First-principles data

Sr2HfFeO6 (space group Fm-3m) was studied in LAK, where its net magnetic moment equals 0.20 μB/atom.
Within PBE, Ba3FeN3 (space group P63/m) is found to have a net magnetic moment of 0.00 μB/atom.
Within PBEsol, CaMgCrO4 (space group Fmm2) (remark: not the ground state) is found to have a net magnetic moment of 0.00 μB/atom.
Within r2SCAN, CaMnSi (space group P4/nmm) is found to have a net magnetic moment of 0.77 μB/atom.
TiFe2Pd (space group P4mm) was studied in PBE, where its net magnetic moment equals 1.08 μB/atom.
Within PBEsol, clinopyroxene CaFeSi2O6 (under biaxial strain of +2% in the (100) plane) is found to have a net magnetic moment of 0.40 μB/atom.
CoTi (space group Pm-3m) (at the lattice parameters of CoFe) was studied in PBE (remark: doubtful), where its net magnetic moment equals 0.33 μB/atom.
Ag3VIrO5 (space group P1) was studied in PBE+U, where its net magnetic moment equals 0.01 μB/atom.
MnFePt6 (space group P4/mmm) was studied in r2SCAN+rVV10, where its net magnetic moment equals 1.18 μB/atom.
Within PBEsol, CoPd3B2 (space group Fmm2) is found to have a net magnetic moment of 0.19 μB/atom.
Within revPBE, Fe7Co6Ni (space group P2/m) (under biaxial strain of +1% in the (001) plane, other dimensions fixed) is found to have a net magnetic moment of 2.24 μB/atom.
Within PBE, cobalt(II) orthosilicate (Co2SiO4) (space group Fd-3m) (under biaxial strain of +3% in the (001) plane, other dimensions fixed) is found to have a net magnetic moment of 0.86 μB/atom.
Within PBE, Mn2PAs (space group Pmn21) (under biaxial strain of +1.5% in the (001) plane) is found to have a net magnetic moment of 0.79 μB/atom.
Ba2MnCoO6 (space group P4/mmm) was studied in PBE, where its net magnetic moment equals 0.56 μB/atom.
Within r2SCAN+rVV10, MoReS4 (space group P-6m2) is found to have a net magnetic moment of 0.15 μB/atom.
Within TPSS, Co2LaTaN4 (space group I-4m2) (external pressure of 6 GPa) is found to have a net magnetic moment of 0.48 μB/atom.
Within WC, RhCo (space group R-3m) (under biaxial strain of +3% in the (0001) plane) is found to have a net magnetic moment of 1.21 μB/atom.
Within r2SCAN, Mn7CuPt2O12 (space group C2) is found to have a net magnetic moment of 0.27 μB/atom.
Sr3CoNiO6 (space group R-3c) was studied in r2SCAN, where its net magnetic moment equals 0.27 μB/atom.
Within LDA, SbVSe4 (space group P-6m2) is found to have a net magnetic moment of 0.13 μB/atom.
FeBC (space group P63mc) (at the lattice parameters of OsBC) was studied in optB86b-vdW, where its net magnetic moment equals 0.93 μB/atom.
FeCoTe2 (space group Imm2) (under biaxial strain of +2.4% in the (001) plane) was studied in PBEsol, where its net magnetic moment equals 0.39 μB/atom.
Within r2SCAN+rVV10, FeInO3 (space group R32) (at 4 GPa) is found to have a net magnetic moment of 0.00 μB/atom.
Within PBEsol, NbCoCu (space group Imma) (under uniaxial strain of -2.4% in the [001] direction) is found to have a net magnetic moment of 0.10 μB/atom.